Calculated properties

At the PBEsol ΔSCF on HSE06+D3(BJ) geometries level, a Mo atom (bonded to 5 S at 2.36 to 2.38 Å; 2.3 Å from the defect's centre; 3.0 Å into the monolayer MoS2 from the other interface) at an S vacancy (charge -1; spin moment 1 μB; 1.6 Å into the monolayer MoS2 from the interface) in a stack of non-crystalline Al₂O₃ on top of a single MoS₂ monolayer (remark: atoms' shifts narrowly missed their lab check; one small model of the interface; includes a move of the unpaired electrons, which photoemission may not show) shows a final-state term of ΔE_B(Mo 3d) relative to the same atom in the defect-free model of -0.20 eV. At the HSE06 level, Li(Al) in alpha-Al₂O₃ (net spin 0 μB at charge 0 and 1 μB at charge -1) (remark: such values missed their lab check) shows an energy released on relaxing charge state -1 from the equilibrium geometry of charge state 0 to its own of 5.33 eV. According to r2SCAN, an O atom (bonded to 3 In; 3.25 Å from the defect) at interstitial H (charge -1; as H on metal; nearest metals In at 1.8 Å, In at 2.6 Å, In at 2.9 Å, In at 3.0 Å and In at 3.1 Å) in amorphous phase of In-Ga-Zn-O with 10:1:1 cation stoichiometry (remark: such values missed their lab check; a learned potential made the glass; the structure isn't a minimum in HSE06; usually not the lowest form at this charge) has a C_Q(¹⁷O) of 3.33 MHz and a quadrupolar asymmetry parameter η_Q of 0.64. According to B3LYP-D4/C-PCM, the second activated complex formed as HCl splits the scandium–nitrogen bond of Sc(OH)₂(H₂O)-NHSc(OH)₂(H₂O) (a cluster mimicking ScN) in aqueous solution (3 further explicit waters, etchant at 1 mol/L, its parts already together, a path on which the metal first binds the new group; at this point: Sc-N breaks and H transfer) has an absolute value of the imaginary frequency of 459 cm^-1. At the HSE06 ΔSCF level, a C atom (bonded to 4 Si at 1.89 to 1.90 Å; 3.2 Å from the defect's centre; 3.2 Å into the 4H-SiC from the interface at the C face (000-1) of 4H-SiC) at interstitial H (charge +1; 2.3 Å into the 4H-SiC from the interface at the C face (000-1) of 4H-SiC) in a stack of 4H-SiC with a nitrided SiO₂ dielectric on its polar faces (remark: atoms' shifts narrowly missed their lab check; one small model of the interface) shows a C 1s CLS vs. the mean BE inside defect-free 4H-SiC of 0.46 eV. At the RPBE//rev-vdW-DF2 level, CoCp(CO)2 adsorbed on Si-terminated CoSi2(111) precovered with 6.1 I per nm² (1.49 nm² cell) (remark: the same calculation in rev-vdW-DF2 missed its lab check on clean surfaces; the search may have missed a lower arrangement of the layer; it binds differently on the clean surface) shows an E_ads − E_ads(clean surface), positive if weaker of 0.12 eV. According to harmonic transition-state theory on RPBE//rev-vdW-DF2, the reaction AlH(CH3)2* → AlH(CH3)* + CH3* on Al-terminated RuAl(100) precovered with 3.1 (Cp) per nm² (1.61 nm² cell) (remark: an adsorbed state may be short-lived; no saddle, and the path may rise further) has a log10 of the forward rate coefficient in s⁻¹ at 200 °C of 0.8, a log10 of the forward rate coefficient in s⁻¹ at 300 °C of 2.6 and a log10 of the forward rate coefficient in s⁻¹ at 400 °C of 3.9. According to r2SCAN ΔSCF on r2SCAN+rVV10 geometries, a surface Si atom (bonded to Si and 4 Ti, and to In of the adsorbate; level with the adsorbate-free surface's top heavy atom) beside reacted InCl3 (split into In (on Si) and 3 × Cl (on Ti)) on TiSi₂(001) (Strukturbericht C54, clean surface) (coverage 0.64 per nm²) (remark: its lab check passed, but had no case like this; the thin slab distorts; the surface is metastable, as it has a lower form; other products may be lower) has a Si 2p3/2 core-level binding energy (CLBE, Fermi-level reference, aligned to one measured peak) of 99.09 eV, a Si 2p3/2 core-level shift with respect to the substrate line of 0.11 eV, an initial-state part of BE(Si 2p3/2) − BE(substrate Si 2p3/2) of 0.30 eV and a final-state component of the Si 2p3/2 CLS (referenced to the substrate line) of -0.19 eV. At the r2SCAN on HSE06 geometries level, the Ga(As)–Ga(As) pair in zinc-blende GaAs (No. 216) (charge +1, spin 1/2, about Cs symmetry, nucleus: As with 4 Ga at 2.44 to 2.47 Å, 4.18 Å from the atom with the most spin, mean of 2 alike) (remark: the ground state is unsure) shows a ⁷⁵As NQCC of 15.9 MHz and a local spin population from Voronoi analysis of 0.049 electrons. According to r2SCAN+rVV10, the etch step (*Ge)2(*GeH)GeCl + HCl(g) → (*Ge)2GeCl2 + *GeH2 (HCl breaking the Ge-Ge dimer bond) on (2×1)-reconstructed Ge(100) surface with each dimer atom capped by a single H (1.28 nm² cell) has a new Ge-Cl bond length in the product of 2.20 Å and a new Ge-H bond length in the product of 1.54 Å. At the r2SCAN+rVV10 level, the reaction Si-O + HBr → Si-Br + H-O of one molecule with one Si-O bond in SiO₂ glass with six Si atoms per OH group (represented by Si₃₆O₇₅H₆) (at one 1.61 Å bond picked as typical, with the attacked Si bonded to 4 O, and the leaving O to 2 Si at an angle of 170° to the bond) (remark: the glass is a bond-switching model; the attacked bond doesn't fully break) shows a calculated supercell band gap at Γ in the product state of 5.06 eV. According to r2SCAN+rVV10//rev-vdW-DF2, SiH₃Cl* → SiH₂Cl* + H* on Si/Ti-terminated Ti₅Si₃(0001) (remark: the same calculation in rev-vdW-DF2 missed its lab check; run without spin, with rev-vdW-DF2's change with spin added; the program warned about an electronic state; the saddle has no imaginary mode on a rigid slab; the barrier may be too low, as DFT didn't follow the whole path; it probably has a faster way to split) has an E_TS − E_IS, with the adsorbed reactant as initial state of 0.37 eV. At the HSE06 on r2SCAN geometries level, the 3C polytype of SiC (F-43m) with magnesium substituting for 6.25% of the silicon at a dopant density of 3.0×10²¹ cm⁻³ (periodic array of neutral dopants, at the undoped r2SCAN lattice, no spin-orbit coupling) (remark: not checked against measurements; its carriers are neither clearly free nor bound; the valence band edge is ill-defined) shows an energy shift on doping of the lowest component of the split valence band maximum in the minority-spin channel of -0.361 eV, a spectral weight of the lowest-lying minority-spin level derived from the valence-band edge of 56 %, an energy shift on doping of the second-lowest component of the split valence band maximum in the minority-spin channel of 1.103 eV and a spectral weight of the second-lowest VBM-derived level (minority spin) of 40 %. According to rev-vdW-DF2//r2SCAN+rVV10, MoCl₅ on chlorinated rutile TiO₂(110) (2.6 terminal Cl and 2.6 bridging Cl per nm²) (coverage 0.87 per nm², intact) (remark: not checked against measurements; depends on the slab's thickness) has an adsorption energy (negative if bound) of -0.88 eV. At the r2SCAN+rVV10 level, a loss peak (mostly the Si-H stretch of SiH bonded to three Si) in the infrared difference spectrum (after less before, reacting groups only, field normal to the surface, 20 cm-1 line width) of the step Si-H* + SiPh(OMe)3 → Si-SiPh(OMe)2* + MeOH on Si(100)-(2×1), with one H on each dimer atom (1.2 nm² cell) (remark: the product may have lower forms) shows a vibrational frequency in the harmonic approximation of 2156 cm^-1. According to r2SCAN, the Mg(Si)–Hᵢ pair in 4H-SiC (in its lowest form at each charge) (remark: not checked against measurements) has an algebraically smallest eigenvalue of P_ij, the elastic dipole tensor, in the +1 charge state with E_F at the valence-band edge (positive if the crystal expands) of 7.9 eV, a P_2 (principal elastic dipole components ordered P_1 ≤ P_2 ≤ P_3, positive = expansive), q = +1, E_F = E_VBM of 15.0 eV and a largest eigenvalue of the defect force-dipole tensor at charge +1, with the Fermi level at the valence band edge (positive when the defect expands the lattice) of 15.8 eV. At the RPBE//rev-vdW-DF2 level, BH₃ on Ru(101̄5) + 2.4 Me-amd/nm² precoverage (1.69 nm² cell, Me-amd: N,N'-dimethylacetamidinate) (remark: the same calculation in rev-vdW-DF2 missed its lab check on clean surfaces; the clean surface's cell may differ in width) shows an E_ads − E_ads(clean surface), positive if weaker of 0.36 eV. According to binary-encounter-Bethe (BEB) theory on G0W0 levels//ωB97X-D3(BJ), gaseous NHCl (name: chlorohydridonitrogen) (remark: not checked against measurements) has an electron collisional ionisation rate coefficient in a Maxwellian plasma with kT_e = 2 eV of 8.9e-17 m³/s, an electron collisional ionisation rate coefficient in a Maxwellian plasma with kT_e = 3 eV of 8.7e-16 m³/s, an electron collisional ionisation rate coefficient in a Maxwellian plasma with kT_e = 5 eV of 6.4e-15 m³/s and an electron collisional ionisation rate coefficient in a Maxwellian plasma with kT_e = 10 eV of 3.6e-14 m³/s. At the HSE06 level, interstitial O atom in the vicinity of the a-HfO₂/a-InGaZn₄O₇ interface (0.5 Å into the amorphous InGaZn4O7 from interface 1, bonded to 1 Ga + 1 In + 2 Zn at charge 0, bonded to 1 Ga + 1 In + 2 Zn at charge -2) (remark: one site in one model; the defect moves or rebonds away from this site) shows a total spin magnetisation in charge state -2 of 0.00 Bohr magnetons, a closest-neighbor bond length of the O atom, to Zn, charge state -2 of 1.925 Å and a Q(O) from IAO analysis, charge state -2 of -1.05 e. According to r2SCAN, an O atom (neighbours Zn at 1.94 Å (which has 3 O), Zn at 1.98 Å (4 O), Zn at 1.98 Å (4 O), In at 2.16 Å (5 O); 3.17 Å from the defect) at an O vacancy (charge +2; the missing O was bonded to 1 In and 2 Zn; nearest metals In at 2.2 Å, Zn at 2.7 Å, Zn at 2.8 Å, Zn at 2.8 Å and Zn at 3.0 Å) in amorphous phase of In-Ga-Zn-O with 5:1:6 cation stoichiometry (remark: such values missed their lab check; a learned potential made the glass; includes a lasting rearrangement of the glass; the sign means little, as η is near 1) has a C_Q(¹⁷O) of -2.39 MHz and a quadrupolar asymmetry parameter η_Q of 0.96. At the r2SCAN+rVV10 level, a surface N atom (bonded to 2 Si, and to Si of the adsorbate; 0.2 Å below the adsorbate-free surface's top heavy atom) beside intact adsorbed SiH2(NHtBu)2 on bare (0001) face of beta-Si₃N₄ (coverage 0.67 per nm²) (remark: the surface is metastable, as it has a lower form; partly dissociated, with a bond stretched by over 18%; at best metastable, as a reacted form is lower) shows a min. N-Si bond distance of 1.73 Å, a longest N–Si bond length of 1.74 Å and a N–Si bond length to the adsorbate of 1.75 Å. At the rev-vdW-DF2 level, CH₃CHCHC(CH₃)O* on Al-terminated Ni₂Al₃(101̄1) shows a shortest C–Al bond length between adsorbate and surface of 2.05 Å, a shortest O–Al bond length between adsorbate and surface of 1.82 Å, a longest C–C bond in the adsorbed species of 1.53 Å and a C–O bond length in the adsorbate of 1.33 Å. At the LAK on r2SCAN geometries level, an O atom (bonded to 1 In and 3 Zn at 1.90 to 2.24 Å) in In-Zn-O in the amorphous phase (In:Zn at. ratio 1:2) (defect-free, quenched sample 7) (remark: such values missed their lab check; a learned potential made the glass) shows a C_Q(¹⁷O) of 3.45 MHz. According to PBE0-D3(BJ)/SMD//B3LYP-D4, the aqueous cleavage of the Si-O bond of Si(OH)2F-OSi(OH)3 (a cluster model of SiO2) by HF2⁻ (6 further explicit waters, etchant at 1 mol/L, associative path) (remark: this method missed its lab check; the change with temperature is unreliable) has a lg(k/s⁻¹) per bond from Eyring theory at 80 °C and c(etchant) = 1 mol/L of 5.4. At the r2SCAN on r2SCAN+rVV10 geometries level, a C atom (bonded to 3 H and N; one of 2 alike) of intact adsorbed SiMe3(NMe2) on clean h-La₂O₃(0001) surface (coverage 0.83 per nm²) shows a ground-state QTAIM charge of C of 0.28 e and a difference between the highest and lowest initial-state C 1s shifts of like atoms of 0.06 eV. According to r2SCAN molecular dynamics, the recoil ejection of Cl from the surface of clean Mo(100) + 20.2 Cl/nm² (kick along the outward normal to the Cl atom, which has 1 Cl-Mo bond to the surface and lies 2.27 Å below the highest atom, 0.79 nm² cell at 0 K, one trajectory after a recoil of 5.484 eV) has an atomic-sphere-projected spin magnetic moment of the chlorine at 9.64 fs into the trajectory of 0.01 Bohr magnetons, an atomic-sphere-projected spin magnetic moment of the chlorine at 20.11 fs into the trajectory of 0.00 Bohr magnetons, an atomic-sphere-projected spin magnetic moment of the chlorine at 30.98 fs into the trajectory of 0.01 Bohr magnetons, an atomic-sphere-projected spin magnetic moment of the chlorine at 42.61 fs into the trajectory of 0.05 Bohr magnetons, an atomic-sphere-projected spin magnetic moment of the chlorine at 53.04 fs into the trajectory of 0.07 Bohr magnetons and an atomic-sphere-projected spin magnetic moment of the chlorine at 66.41 fs into the trajectory of 0.09 Bohr magnetons. According to LAK on r2SCAN geometries, an O atom (bonded to 3 In and 1 Zn; 3.48 Å from the defect) at interstitial H (charge -1; as a hydroxyl; nearest metals Zn at 2.4 Å, Zn at 2.4 Å, Zn at 2.5 Å, In at 2.5 Å and In at 3.1 Å) in In-Zn-O in the amorphous phase (In:Zn at. ratio 5:1) (remark: such values missed their lab check; a learned potential made the glass; metals trap two of the electrons, and in HSE06 such forms are almost never as stable as charge +1; includes a lasting rearrangement of the glass) has a C_Q(¹⁷O) of 2.13 MHz. At the r2SCAN ΔSCF on r2SCAN+rVV10 geometries level, an O atom (in CH2O; bonded to C, and to 2 Al of the surface) of the adsorbed product of the step OMe* → H2C=O* + H* (earlier: OMe is adsorbed alone) on uncovered (111) face of aluminum (coverage 0.91 per nm²) (remark: not checked against measurements; the product may have lower forms) shows a core-level O 1s binding-energy shift (relative to O bonded to H and C in gaseous MeOH, after adding the adsorbate-free surface's work function) of -3.15 eV, an initial-state part of the O 1s shift (relative to O bonded to H and C in gaseous MeOH, after adding the adsorbate-free surface's work function) of 1.17 eV and a final-state (screening) part of the O 1s shift (relative to O bonded to H and C in gaseous MeOH, after adding the adsorbate-free surface's work function) of -4.32 eV. According to RPBE-D3//r2SCAN+rVV10, EtOH adsorbed on bare amorphous HfO2 (coverage 0.84 per nm², intact) (remark: not checked against measurements; one small patch, and a learned potential made the glass; at best metastable, as a reacted form is lower in r2SCAN+rVV10) has an adsorption energy (negative if bound) of -1.61 eV. At the r2SCAN-D4/SMD//B3LYP-D4 with 12 explicit outer waters level, the [TiF₃(OH)₂]⁻/[TiF₃(OH)₂]²⁻ redox couple in water (remark: the method's mean absolute error on like measurements is 0.30 V) shows a standard electrode potential vs SHE of -1.35 V. According to PBEsol ΔSCF on r2SCAN+rVV10 geometries, a C atom (in C2H6In; bonded to 3 H and In; C-In 2.13 Å) of reacted InMe3 (split into C2H6In (on F and O) and CH3 (on Zn)) on fluorinated wurtzite ZnO(101̄0) (F coverage 11.9 nm⁻²) (coverage 0.75 per nm²) (remark: its lab check passed, but had no case like this; the surface is metastable, as it has a lower form; other products may be lower) has a C 1s core ionization energy (relative to the vacuum level of the surface with no adsorbate, calibrated using one experimental peak) of 289.92 eV. According to r2SCAN with semicore states, an O atom (bonded to 4 In at 2.09 to 2.64 Å) in In-Ga-O in the amorphous phase (In:Ga at. ratio 3:1) (defect-free, quenched sample 7) (remark: such values missed their lab check; a learned potential made the glass) has a C_Q(¹⁷O) of 3.23 MHz.